PBEsol run on BaPdAg2 in R-3m finished: bulk modulus = 52 GPa
PBEsol run on La4Ir4Zn3Pd in P2/m, no. 10 finished: bulk modulus = 133 GPa